| formula | space group | case | theory | remark | result |
|---|---|---|---|---|---|
| Fe4Mn3 | R3 | Pt at the Fe position (PtFe) (site 2 of 2), 1/20 substitution | DFT (PBEsol) | doubtful: two programs disagree under PBEsol | DOS near EF (about ±0.4 eV) 1.307 states/eV per atom; spin polarization P close to the Fermi level 17.87 %; net spin magnetisation per cell 43.42 μ_B |
| WAl2O6 | P-31m | (11-20) facet, 9.5-Å-thick slab | revTPSS | - | conduction band minimum below the vacuum level 4.79 eV |
| TiAg2Li2S4 | I-42m | Sb at the Ti position (SbTi), 1/4 substitution | r2SCAN+D3(BJ)-ATM | - | ΔE_sub 5.87 eV |
| Ga2RuCa | R-3m | (11-20) facet, 6.3-Å-thick slab | DFT (PBEsol) | - | γ_surf 1.40 J/m² |
| Mn4ZrCaSi4 | P4/mmm | Pb at the Si position (PbSi) (site 2 of 2), 1/16 substitution | DFT (PBEsol) | - | cell length a 3.794 Å; c-axis length 10.45 Å; mean dopant-site bond length (CN = 5) 2.590 Å; change in cell volume per atom 2.271 % |
| CuGa4Al | I4/mcm | In substituting for Ga, 6.25% In | DFT (PBEsol) | - | DOS near EF (about ±0.4 eV) 0.315 states/eV per atom |
| La8Ge5Te | I-4 | Sn at the Ge position (SnGe) (site 1 of 2), 1/10 substitution | AM05 | doubtful: it includes the strain energy of another functional's geometry | ΔE_sub 0.26 eV |
| Co4MoNbTi6 | I4/mmm | - | DFT (r2SCAN) | - | DOS near EF (about ±0.4 eV) 0.982 states/eV per atom; ΔE_mix vs. P4/mmm Ti3MoCo2 and P4/mmm Ti3NbCo2 16.88 meV per atom |
| V2Co4Si3Ge | Amm2 | - | HISS | doubtful: it includes the strain energy of another functional's geometry | ΔE_mix vs. I4/mmm Co2VSi2 and I4/mmm Co2VGe2 -217.1 meV per atom |
| HfPtAl | P-62c | neutral Pt vacancy (10-fold site), 36-atom cell, from the pure elements | rMS-RPBEl | doubtful: it includes the strain energy of another functional's geometry | formation energy E_f 4.32 eV |
| Ag2Pd6B | Fm-3m | - | DFT (r2SCAN) | - | average volume per atom 14.7 Å^3/atom |
| Sc6BiSb2Se3 | C2/m | - | PET-MAD-S 1.6 (machine-learned potential) | - | bulk modulus B0 67 GPa |
| LaTiSi | P4/nmm | - | DFT (PBEsol) | - | average volume per atom 21.7 Å^3/atom |
| MnRbCs2O4 | Imm2 | (100) facet, 12.5-Å-thick slab | hybrid DFT (HSE06) | - | maximum atom-resolved spin moment 1.645 μ_B |
| CoRu3V4 | P4/mmm | (110) facet, 4.2-Å-thick slab | DFT (r2SCAN) | doubtful | work function 4.53 eV |
| BiCuCa | P31m | neutral Ca vacancy defect (VCa), 27-site supercell | hybrid DFT (HSE06) | - | theoretical HOMO-LUMO gap 0.000 eV |
| V12RuGe3 | Pmmm | neutral V-on-Ge antisite (site 1 of 2), 32-atom cell | HSE12 | - | DOS near EF (about ±0.4 eV) 0.560 states/eV per atom |
| HgCd2S3 | P3m1 | (11-20) facet, 4.1-Å-thick slab | PBE0@PBE | - | conduction band minimum below the vacuum level 3.46 eV |
| NiW2P3 | C2/m | (100) facet, 12.1-Å-thick slab | DFT (PBEsol) | - | DOS near EF (about ±0.2 eV) 0.582 states/eV per atom |
| ZnTa2O6 | P42/mnm | - | DFT (r2SCAN) | - | hole conductivity effective mass (directional harmonic mean) 1.881 m₀ |
| TlRb2Br3 | Immm | - | r2SCAN+rVV10 | - | theoretical band-gap energy 4.11 eV |
| SnHgCu2Te4 | I-42m | Ru at the Sn position (RuSn), 1/4 substitution | MACE-MPA-0 (machine-learned potential) | - | ΔE_sub 1.51 eV |
| CoZr2 | I4/mcm | Ti at the Zr position (TiZr), 1/16 substitution | r2SCAN+SOC | - | DOS near EF (about ±0.4 eV) 1.043 states/eV per atom |
| MoFr2OCl5 | I4mm | - | r2SCAN+D3(BJ)-ATM | - | hole conductivity effective mass (directional harmonic mean) 3.696 m₀; maximum atom-resolved spin moment 0.466 μ_B |